{"compound": "SrYPt4Si4", "space_group": "P4mm", "method": "r2SCAN", "interband contribution to ε_2 at 3 eV": 8.1, "interband contribution to ε_2 at 5 eV": 7.3}
{"compound": "InTaS2", "space_group": "P6_3/mmc, No. 194", "method": "r2SCAN", "absorptive part ε_2 of the interband dielectric function averaged from 800 to 2500 nm": 21}
{"compound": "KNaIrF6", "space_group": "P312, No. 149", "method": "r2SCAN shifted to the HSE06 gap", "calculated absorption threshold measured from the band-gap energy [eV]": 0.11, "direct-transition absorption onset at α = 10 × 10⁴ cm⁻¹ [eV]": 5.87, "coefficient of direct absorption for 589 nm light [per μm]": 0.00, "theoretical maximum power conversion efficiency of a 0.5 μm thick solar cell from direct absorption [%]": 3.5}
{"compound": "Mg6Rh2Ag", "space_group": "P-3m1, No. 164", "method": "r2SCAN", "elastic constant C11 [GPa]": 141, "elastic constant C12 [GPa]": 58.6, "elastic constant C13 [GPa]": 38.2, "elastic constant C33 [GPa]": 144, "elastic constant C44 [GPa]": 22.1, "elastic constant C14 [GPa]": -20.9}
{"compound": "NiCoMnS3", "space_group": "P2_1/m, No. 11", "method": "HSE06", "calculated bandgap energy [eV]": 0.18}
{"compound": "HfNb2Ga4", "space_group": "I4/mmm", "method": "r2SCAN", "g(E_F) [per eV per atom]": 0.23}
{"compound": "Sc3PdPt2In3", "space_group": "P-62m, No. 189", "method": "r2SCAN", "In 5s PDOS per atom integrated over occupied states": 1.2, "DOS-weighted average of E − E_F over occupied In 5s states [eV]": -6.05, "In 5p PDOS per atom integrated over occupied states": 2.4, "DOS-weighted average of E − E_F over occupied In 5p states [eV]": -2.75}
{"compound": "Ba2PtBi3", "space_group": "Fmmm, No. 69", "method": "r2SCAN+rVV10", "DOS at the Fermi level (SOC included) [per eV per atom]": 0.49}
{"compound": "β-VO(SO4)", "space_group": "Pnma, No. 62", "method": "r2SCAN+U", "b-axis hole effective mass [m0]": 6.3, "a-axis hole mass m_h,a [m0]": 19, "hole effective mass along the c axis [m0]": 31}
{"compound": "Pd3Sn2P", "space_group": "Cmc2_1, No. 36", "method": "r2SCAN", "real dielectric function ε_1(633 nm)": -4.2, "imaginary part of the dielectric function at 633 nm": 23}
{"compound": "Li2CaHgCl6", "space_group": "R3, No. 146", "method": "r2SCAN", "m*_DOS (electrons) [m0]": 0.94, "effective DOS N_c (T = 300 K) [per cm³]": 2.3e+19, "CB1–CB2 separation [eV]": 3.36, "hole effective mass m_p* [m0]": 4.7, "valence band DOS mass [m0]": 7.6, "effective density of states in the valence band at 300 K [per cm³]": 5.3e+20}
{"compound": "Pd2PtZn", "space_group": "P4/mmm", "method": "r2SCAN", "average volume per atom [A^3/atom]": 14.5}
{"compound": "Sn3(P2O7)2", "space_group": "P2_1/c, No. 14", "method": "r2SCAN", "O 2p PDOS per atom integrated over occupied states": 5.0, "occupied O 2p band centre relative to the VBM [eV]": -3.74}
{"compound": "HfMnPt2", "space_group": "P4/mmm", "method": "r2SCAN", "unscreened Drude plasma energy [eV]": 5.34, "smallest principal value of unscreened ħω_p [eV]": 3.46, "solar absorptance of an opaque sample [%]": 45, "daylight transmittance of a 10 nm film [%]": 25, "energy width ΔE of the hyperbolic window [eV]": 0.00, "absorptive part ε_2 of the interband dielectric function averaged from 800 to 2500 nm": 21}
{"compound": "CaRh3Ge6", "space_group": "Cmcm, No. 63", "method": "r2SCAN", "mean Bader basin volume V_Bader of Ca [Å^3]": 14.5, "mean Bader basin volume V_Bader of Rh [Å^3]": 17.3, "mean Bader basin volume V_Bader of Ge [Å^3]": 19.2}
{"compound": "RbK(BH4)2", "space_group": "R-3m, No. 166", "method": "r2SCAN shifted to the HSE06 gap", "direct-transition absorption onset at α = 1 × 10⁴ cm⁻¹ [eV]": 7.61, "calculated absorption threshold measured from the band-gap energy [eV]": 0.26, "direct-transition absorption onset at α = 10 × 10⁴ cm⁻¹ [eV]": 7.68, "coefficient of direct absorption for 589 nm light [per μm]": 0.00, "theoretical maximum power conversion efficiency of a 0.5 μm thick solar cell from direct absorption [%]": 0.0}
{"compound": "C3H2CuN7", "space_group": "P2_1/c, No. 14", "method": "r2SCAN+rVV10", "electron band mass [m0]": 6.50}
{"compound": "Zr2Pd2Au", "space_group": "Cmcm, No. 63", "method": "r2SCAN", "zirconium 4d density of states at the Fermi energy per eV per zirconium atom": 0.89, "palladium 4d density of states at the Fermi energy per eV per palladium atom": 0.11, "gold 5d density of states at the Fermi energy per eV per gold atom": 0.18}
{"compound": "MnPd3Au2", "space_group": "Cmmm, No. 65", "method": "r2SCAN", "absolute value of the spin moment μ_S at the Mn site (SOC included) [Bohr magnetons]": 4.18}
{"compound": "Ca2Co2GeC", "space_group": "Immm", "method": "r2SCAN", "ρλ figure of merit along the worst transport axis [×10⁻¹⁶ Ω m²]": 467}
{"compound": "Sc3BiPO", "space_group": "P21/m", "method": "r2SCAN", "calculated energy gap including spin-orbit interaction [eV]": 0.00}
{"compound": "C7H2Cl3N", "space_group": "P21/c", "method": "r2SCAN+rVV10", "electron band mass [m0]": 6.20}
{"compound": "CsKLiBi", "space_group": "R3m, No. 160", "method": "r2SCAN+rVV10", "hull distance [meV/atom]": 98, "energy of cohesion [eV atom⁻¹]": 1.95, "theoretical density [g cm⁻³]": 3.86, "formation enthalpy with spin-orbit coupling [eV atom⁻¹]": -0.481}
{"compound": "ScHf2Ru3", "space_group": "P4/mmm, No. 123", "method": "r2SCAN", "unscreened Drude plasma energy [eV]": 5.42, "smallest principal value of unscreened ħω_p [eV]": 5.30, "lowest plasmon energy [eV]": 12.37, "solar absorptance of an opaque sample [%]": 47, "daylight transmittance of a 10 nm film [%]": 24, "energy width ΔE of the hyperbolic window [eV]": 0.00}